G0W0 from r²SCAN run on tetragonal AlAsO₄ [I-4, #82] finished: calculated minimum direct gap minus fundamental gap from G0W0, excluding exciton binding = 0.00 eV
r²SCAN run on CuAlCr4S8 [F-43m], (111) surface (remark: may be polar) finished: surface formation energy = 0.94 J m⁻²
r²SCAN+rVV10 run on triclinic C₅H₁₁PN₂F₄ [P-1, #2] finished: shear elastic modulus = 7 GPa, Young modulus = 19 GPa
r²SCAN run on orthorhombic NaCaVO₄ [Cmcm, #63] finished: net magnetization = 0.00 μB/atom
r²SCAN+rVV10 run on K3Au3Sb2 [R-3m] finished: net magnetization = 0.00 μB/atom
r²SCAN run on covellite CuS, (21-30) slab finished: surface formation energy = 0.52 J m⁻²
HSE06 run on monoclinic LaIn₃S₆ [P2₁/m, #11] finished: calculated smallest direct band-gap energy Eg,dir = 1.97 eV, calculated band gap including spin-orbit coupling = 1.92 eV
r²SCAN run on rhombohedral ordered Ga₀.₅Al₀.₅Sb [R3m, #160] finished: net magnetization = 0.00 μB/atom
r²SCAN run on rhombohedral Ag₆MnF₁₂ [R-3, #148], (11-20) slab finished: surface formation energy = 0.30 J m⁻²
a device simulation on DFT inputs run on orthorhombic K₂SiAs₂ [Ibam, #72], light: lamp, lifetime: 1, gap: HSE06, bands: semilocal, electron mobility: 500, hole mobility: 500 (remark: with an input set by hand) finished: electron drift mobility in the PV cell = 500.0 cm2/V·s, μp in the cell = 500.0 cm2/V·s
PBEsol+DMFT at 600 K run on orthorhombic Ba₂MnO₄ [Pnma, #62], double counting: following, bands: pbesol, kelvin: 600 finished: magnetic-ion character at the poorer band edge in DMFT, set to 0 if gapless or if a wide band determines the gap = 56 %, DMFT average long-lived local moment per Mn atom = 2.83 μB
AFQMC on cohesion (with the RPA's size correction) run on GeO [P212121] finished: AFQMC atomization energy per atom = 4.56 eV/atom, correlation share of E_coh = 47.4 %
r²SCAN run on Ba2AgO3 [Immm] finished: ΔEf = -2.04 eV/atom
r²SCAN+U run on TiV2O6 [P42/mnm] finished: shear elastic modulus = 125 GPa, Young modulus = 322 GPa
r²SCAN run on orthorhombic ScInS₃ [Cmc2₁, #36], (010) slab finished: IP = 6.75 eV
r²SCAN+U run on tetragonal CrGeO₄ [I4₁md, #109] finished: shear elastic modulus = 137 GPa, Young modulus = 348 GPa
HSE06 run on monoclinic HfVO₄ [P2/c, #13] (remark: the magnetic order is undecided) finished: net magnetization = 0.00 μB/atom
r²SCAN run on orthorhombic MgAlH₅ [C222₁, #20] finished: B0 = 51 GPa
r²SCAN run on tetragonal RbHCl₂ [I4/mcm, #140] finished: net magnetization = 0.00 μB/atom
r²SCAN+rVV10 run on Cs3PrSb2O6 [P-3m1] finished: density = 5.35 g/cm³, energy above the convex hull of competing phases = -38 meV/atom
r²SCAN run on orthorhombic CaGaAs [Pnma, #62], (001) slab finished: electron work function = 3.94 eV
r²SCAN run on tetragonal SrSi₃ [I4/mmm, #139] finished: B0 = 56 GPa
r²SCAN run on orthorhombic U₃Co₂Ge₇ [Cmmm, #65] finished: density = 10.21 g/cm³, energy above the convex hull of competing phases = -21 meV/atom, cohesive energy of the solid = 4.81 eV/atom, total density of states (TDOS) at EF = 0.40 per eV per atom
r²SCAN run on tetragonal Hf₃ZrZnGa₁₁ [P4mm, #99] finished: B0 = 110 GPa